1. wurtzite-type Al0.75Sc0.25N containing O at 12.5% of anion sites and charge-balancing cation vacancies at 4.17% of cation sites, zero stress, one Al34Sc12N42O6 special quasirandom structure (SQS): r2SCAN+rVV10 mean Z* of Al normal to the c axis 2.60 e, mean c-axis Born effective charge of Al 2.71 e, mean Z* of Sc normal to the c axis 3.03 e, mean c-axis Born effective charge of Sc 3.24 e, mean Z* of N normal to the c axis -2.67 e, mean c-axis Born effective charge of N -2.76 e
2. 4H-SiC, Ge replacing C (Ge_{C}), Wyckoff 2b site, 4-fold coordinated by Si, mean neighbour distance 1.88 Å: r2SCAN with HSE06 band edges (remark: the host's gap may be too narrow) (+/0) level relative to the valence band maximum 0.65 eV, (+/0) level's depth below the conduction band minimum 2.49 eV
3. ligand redistribution RuOF4(g) + Al(CH3)3(g) → RuO(CH3)F3(g) + Al(CH3)2F(g): CCSD(T)//ωB97X-D3(BJ) (remark: not checked against measurements) enthalpy of reaction at 298 K -253.6 kJ mol⁻¹
4. gaseous Si(iPr)Cl3, name: trichloro(isopropyl)silane: ωB97X-D3(BJ) Hirshfeld charge of the silicon atom 0.35 e, Hirshfeld (stockholder) charge of the propan-2-yl group -0.02 e, Hirshfeld partial charge on each chlorine atom -0.11 e
5. AlNi (Pm-3m), step along [010] on the Al-ended (100) surface, unreconstructed single-layer step, vicinal (201) surface, terrace width 5.7 Å, second most stable edge termination in PBEsol at mid-range chemical potentials, lowest-coordinated atom Al (CN 6), 0.5 excess Al atoms per period relative to bulk and terraces: RPBE on rescaled PBEsol geometries (remark: the same calculation in r2SCAN+rVV10 missed its lab check; the unreconstructed terrace may be unstable against steps) E_step per period (μ halfway between the pure-element limits) 623 meV, formation energy per unit length of step edge (chemical potentials centered between the pure-element bounds) 213.5 meV/Å, formation energy per step period at the chemical potential of elemental nickel 945 meV, formation energy per step period at the chemical potential of elemental aluminum 301 meV
6. [Zr(C4H3O6)(OH)(H2O)3] (solvent: water), pentagonal bipyramidal, singlet, ligand bound by 1 alcohol O and 2 carboxyl O, protonated at alcohol O; ligand, in any protonation state: L-tartrate: B3LYP-D4/C-PCM with no outer waters r(O–H) for the most positive H 0.972 Å, zero-point energy 435.7 kJ mol⁻¹, coordination number of the Zr center 7
7. (Al, Ta) co-doped monoclinic ZrO2 (P21/c) with 12.5% Al and 12.5% Ta on the cation sites, zero stress, one Zr24Al4Ta4O64 special quasirandom structure (SQS): LDA (remark: not checked against measurements) orientationally averaged ε_∞ 5.23
8. clean tungsten (110) surface, reaction [C2H3O2]* + AlMe2(OiPr) → Me* + [C2H3O2]AlMe(OiPr)* (AlMe2(OiPr) = isopropoxodimethylaluminium) at a full inhibitor layer of acetic acid (bound by AcOH → C2H3O2* + ½ H2; 7.4 per nm²), slab cell with a surface area of 1.48 nm²: r2SCAN+rVV10 (remark: not checked against measurements) ΔE_r for forming the adsorbed products from the non-interacting reactants 0.24 eV
9. Te-doped antipolar orthorhombic Pbca ZrO2 with 3.12% of the cation sites occupied by Te, zero stress, one Zr31TeO64 special quasirandom structure (SQS): PBEsol (remark: not checked against measurements) shortest cell edge in the pseudocubic setting 5.031 Å, length of the middle pseudocubic axis 5.081 Å, longest pseudocubic lattice parameter 5.255 Å
10. reaction Al(CH3CH(CH2)CH3)3(g) + Rh(CH2CHCH2)3(g) → RhAl(s) + 3 CH3C(CH2)CH3(g) + 3 CH2CCH2(g) + 3 H2(g): ωB97M-V with measured sublimation enthalpies and rev-vdW-DF2's formation energy of the solid (remark: this method missed its lab check) reaction enthalpy at 298 K 2.71 eV
11. one Cr atom on free-standing monolayer h-BN with a single B vacancy, at 6% biaxial tension: RPBE on r2SCAN+rVV10 geometries (remark: not checked against measurements; leaving the opening costs more) penetration barrier through the sheet from the landing site 0.39 eV
12. amorphous HfO2 surface bearing 6.7 OH groups per nm², MoO2Cl2 adsorbed on a full inhibitor layer of butylphosphonic acid (bound by BuPO3H2 + OH* → PC4H10O3* + H2O; 3.3 per nm²), less one molecule per cell,, A = 1.19 nm², P = 10 Pa: transition-state theory on r2SCAN+rVV10 (remark: not checked against measurements; one patch of a glass that a learned potential made; with estimated vibrations) log10 of the fractional coverage of physisorbed or chemisorbed intact molecules in equilibrium with the gas at 400 °C, not counting reactions -6.2
13. Al2O3 (R-3c), corundum structure, equibiaxial tensile strain in the (10-10) plane, out-of-plane stress relaxed: r2SCAN (remark: past the first instability in r2SCAN) d(Al–O) of the most stretched bond at biaxial strain ε = 12% 2.808 Å
14. Nb5Se4 (I4/m), r²SCAN geometry: r2SCAN ρ₀λ product along a (constant mean free path approximation) 25.9 ×10⁻¹⁶ Ω m², resistivity–mean free path product for transport along c, constant-λ approximation 14.6 ×10⁻¹⁶ Ω m², resistivity times electron mean free path (same λ for all states, from the directional mean of the conductivity) 20.6 ×10⁻¹⁶ Ω m²
15. one cesium atom on an unsupported 1H-phase MoS2 monolayer with one sulfur vacancy on the upper side: r2SCAN+rVV10 (remark: this method missed its lab check) depth of the deepest binding site below the free-atom energy (positive if bound) 3.29 eV, transition-state energy for penetration relative to the free atom 8.69 eV, energy of the Cs atom at its global minimum site, bulk Cs as reference -2.52 eV, energy relative to bulk Cs at the transition state for passing through 9.46 eV, ΔE_min (ref. adatom on pristine sheet) -1.12 eV, saddle-point energy for permeation through the sheet, relative to an adatom on the pristine sheet 10.86 eV
16. SiO2 glass of ordinary density modelled by the bond-switching method, one triplet O2 molecule, guest in the most stable position of one cell, its centre 3.25 Å from the nearest atom of the empty glass, nearest guest–host pair O–O at 3.19 Å: r2SCAN on r2SCAN+rVV10 geometries (remark: not checked against measurements; the glass is a bond-switching model; the search can miss sites where the gas takes an electron or reacts) energy of solution from the gas phase (negative if energetically favourable) -0.11 eV
17. dangling bond on an As atom back-bonded to two Ga atoms close to the As-terminated GaAs(001)/Al2O3 interface, 0.7 Å into the GaAs from interface 1, the upper As-terminated (001) face of GaAs against Al2O3, total charge 0, reaction: As• + H2 → As-H + H: r2SCAN+rVV10 (remark: one path at one site in one model; a route with other bond changes is lower; the released atom ends up bonded, not free; not checked against measurements) E_TS − E(DB⁰) − E(H2, gas) 0.55 eV
18. wurtzite GaN (P63mc), interstitial Rh, in its lowest form at each charge: HSE06 (remark: not checked against measurements) ε(0/-1) − E_VBM at ΔV/V = -1.5% (hydrostatic) 2.602 eV, ε(0/-1) − E_VBM at ΔV/V = +1.5% (hydrostatic) 2.541 eV, thermodynamic transition level ε(0/-1) relative to the valence band maximum under -2% biaxial strain in the (001) plane 2.650 eV, thermodynamic transition level ε(0/-1) relative to the valence band maximum under +2% biaxial strain in the (001) plane 2.379 eV, thermodynamic transition level (0/-1) relative to the valence band maximum, uniaxial stress along [100] giving -1% strain, energetically preferred orientation 2.501 eV, thermodynamic transition level (0/-1) relative to the valence band maximum, uniaxial stress along [100] giving +1% strain, energetically preferred orientation 2.506 eV
19. a-Ga2O3 with interstitial O, at a site where it relaxes in charge state 0 to a peroxide ion, with O–Ga bonds of 1.88 and 2.08 Å on one O and 1.88 and 2.01 Å on the other: HSE06 (remark: a learned potential made the glass; not checked against measurements, and a related check on crystals missed; one site in one model) (0/2-) level relative to the valence band maximum 1.76 eV
20. monoclinic ZrO2 (P21/c), Si migration by the vacancy mechanism, path: the lowest for long-range travel within one plane, on Zr's site, paired with a vacancy of Zr, charge -4: r2SCAN (remark: a rival form or path lies close; not checked against measurements) ΔP_min, lowest principal value of the transition-state elastic dipole tensor less the orientational average of the ground-state one (P > 0 for expansion) -30.3 eV, middle principal value of the elastic dipole difference between the transition state and the orientational average of the ground state, positive for expansion -17.9 eV, ΔP_max, largest principal elastic dipole of the transition state after subtracting the orientation-averaged ground-state dipole (positive for dilatation of the crystal) -0.5 eV
21. otherwise hydrogen-covered silicon (001)-(2×1) surface with SB steps in the rebonded configuration, reaction SiH4(g) → SiH3* + H* (dissociative adsorption) at the two atoms of the upper terrace's last dimer (bare Si and bare Si), lateral cell area of 4.73 nm²: HSE06-D3(BJ)//r2SCAN+rVV10 with a CCSD(T) cluster correction (remark: not checked against measurements) reactant adsorption energy (negative if bound) -0.28 eV, reaction energy with the separated reactants as the zero of energy, to the product -2.17 eV
22. attack of aqueous HF on SiH(GeH3)2–H (molecular model of SiGe) with Si–H bond rupture, 3 additional explicit H₂O, etchant at 1 mol L⁻¹, associative reaction path: ωB97M-V/SMD//B3LYP-D4 (remark: this method missed its lab check) Gibbs free energy barrier at 25 °C (largest rise from the reactants or any preceding minimum) 86.8 kJ mol⁻¹, base-10 logarithm of the per-bond Eyring rate in s⁻¹ at 25 °C and an etchant concentration of 1 mol L⁻¹ -2.4, log_10 of the second-order transition-state theory rate constant per bond in M⁻¹ s⁻¹ (25 °C, dilute limit) -2.4
23. S substituting for Al at the Σ5 (210)[001] symmetric tilt grain boundary in CsCl-type RuAl, 0.84 solute atoms per nm²: PBEsol (remark: not checked against measurements) lowest segregation energy relative to the same kind of site in bulk RuAl (negative if bound) -1.00 eV
24. α-PbO2-type (TiO2)_8 cell with 4 Ti → Si, single SQS, zero stress, space group P1: r2SCAN+rVV10 (remark: not checked against measurements; the α-PbO2-type cell's phonons weren't tested) average distance from Ti to its bonded neighbors 1.934 Å, Ti-site ECoN 5.7, average distance from Si to its bonded neighbors 1.795 Å, Si-site ECoN 5.9